* Ba5Ge2Bi (Fmmm), silicon-for-germanium substitution, 1 in 8: r²SCAN+SOC (remark: doubtful: it includes the strain energy of another functional's geometry) energy of substitution 0.51 eV
* LiTaCoGa (F-43m), niobium-for-tantalum substitution, 1 in 8: DFT-HSE06 energy of substitution -0.09 eV
* Ti3IrPdIn3 (P-6), molybdenum-for-titanium substitution, 1 in 9: DFT-PBEsol energy of substitution 1.53 eV
* Mg2Si (Pnma), Sb substituting for Si, 1 in 16: MS-PBEl (remark: doubtful: it includes the strain energy of another functional's geometry) energy of substitution -0.66 eV
* A15 V3Au, chromium-for-vanadium substitution, 1 in 24: DFT-PBEsol energy of substitution 0.44 eV
* rhombohedral Ni3C, chlorine-for-carbon substitution, 1 in 8: TM (remark: doubtful: it includes the strain energy of another functional's geometry) energy of substitution 2.75 eV
* Au13Cu3 (Amm2), platinum-for-gold substitution (site 4 of 7), 1 in 26: DFT-PBEsol energy of substitution 0.10 eV
* Zr3Ag3S8 (R-3m), tin-for-zirconium substitution, 1 in 6: PET-OMAD-S (machine-learned potential) energy of substitution 3.47 eV
* Fe2AgS3 (Cmce), Bi substituting for S (4-fold site), 1 in 12: SevenNet-0 (machine-learned potential) (remark: doubtful: it relaxed to a cell whose proportions differ from the given one's by over 8%) energy of substitution 1.32 eV
* YbCdGe (P31m), mercury-for-cadmium substitution, 1 in 9: MACE-MPA-0 (machine-learned potential) energy of substitution 0.10 eV
* FeRhNi6 (P4/mmm), cobalt-for-iron substitution, 1 in 4: DFT-r2SCAN (remark: doubtful: it includes the strain energy of another functional's geometry) energy of substitution 0.40 eV
* NaCd4As3 (R-3m), aluminum-for-cadmium substitution (3-fold site), 1 in 16: DFT-HSE06 (remark: doubtful: it includes the strain energy of another functional's geometry) energy of substitution 0.16 eV
* In2Al2AsSb3 (Cm), phosphorus-for-arsenic substitution (next to 3 Al and 1 In), 1 in 6: r²SCAN+D3(BJ)-ATM (remark: doubtful: it includes the strain energy of another functional's geometry) energy of substitution 0.17 eV
* PdAuO2 (P63/mmc), indium-for-gold substitution, 1 in 8: PET-OMat-S (machine-learned potential) energy of substitution -1.26 eV
* WB (C2/c), Ir substituting for W, 1 in 14: r²SCAN+SOC energy of substitution 1.47 eV
* L12 TiPd3 (Pm-3m), W substituting for Ti, 1 in 8: r²SCAN+rVV10 energy of substitution 3.58 eV